{"formula": "Fe3MnPd12", "sg": "P4/mmm, tetragonal", "xc": "r2SCAN meta-GGA", "remark": "metallic, and in good metals electrons carry most of the heat", "bulk modulus divided by modulus of rigidity": 2.61, "compressional wave velocity [km/s]": 5.04, "S-wave velocity VS [km/s]": 2.54, "Debye sound velocity vD [km/s]": 2.84, "TD [K]": 347, "κ_min [W/m-K]": 0.95}
{"formula": "FeO6SnSr2", "sg": "Fm-3m, cubic", "xc": "r2SCAN+U", "real dielectric function ε1(633 nm)": 1.3, "imaginary permittivity ε″ at 633 nm": 1.3}
{"formula": "Bi2Hf4Ir", "sg": "I4/mcm, tetragonal", "xc": "r2SCAN meta-GGA", "mean Bader basin volume V_Bader of Hf [Å^3]": 17.0, "mean Bader basin volume V_Bader of Ir [Å^3]": 23.3, "mean Bader basin volume V_Bader of Bi [Å^3]": 36.0}
{"formula": "AgMg6Pd2", "sg": "P-3m1, trigonal", "xc": "r2SCAN meta-GGA", "interband ε2 at 0.5 eV": 58, "interband ε2 at 0.75 eV": 18, "interband ε2 at 1 eV": 10, "interband ε2 at 1.25 eV": 6.4, "interband ε2 at 1.5 eV": 6.0, "interband ε2 at 2 eV": 13}
{"formula": "ordered Hf0.25Zr0.75Nb2", "sg": "R3m, rhombohedral", "xc": "r2SCAN meta-GGA", "number of 5d electrons per hafnium atom in filled states": 2.7, "centroid of the occupied Hf 5d PDOS (EF = 0) [eV]": -1.11, "number of 4d electrons per zirconium atom in filled states": 2.9, "centroid of the occupied Zr 4d PDOS (EF = 0) [eV]": -1.05, "number of 4d electrons per niobium atom in filled states": 4.3, "centroid of the occupied Nb 4d PDOS (EF = 0) [eV]": -1.46}
{"formula": "monoclinic fergusonite-type HoNbO4", "xc": "r2SCAN meta-GGA", "shortest Nb–O bond length [Å]": 1.85, "shortest Ho–O bond length [Å]": 2.30}
{"formula": "monazite-type BiO4P", "xc": "r2SCAN shifted to the HSE06 gap", "direct-transition absorption onset at α = 1 × 10⁴ cm⁻¹ [eV]": 5.46, "theoretical absorption onset energy minus bandgap [eV]": 0.13, "direct-transition absorption onset at α = 10 × 10⁴ cm⁻¹ [eV]": 5.94, "linear absorption coefficient (direct transitions, 589 nm) [per μm]": 0.00, "theoretical maximum power conversion efficiency of a 0.5 μm thick solar cell from direct absorption [%]": 0.0}
{"formula": "C2Ni4Sr", "sg": "Cmmm, orthorhombic", "xc": "r2SCAN meta-GGA", "remark": "metallic, and in good metals electrons carry most of the heat", "bulk modulus divided by modulus of rigidity": 1.83, "compressional wave velocity [km/s]": 5.48, "S-wave velocity VS [km/s]": 3.08, "Debye sound velocity vD [km/s]": 3.43, "TD [K]": 443, "κ_min [W/m-K]": 1.2}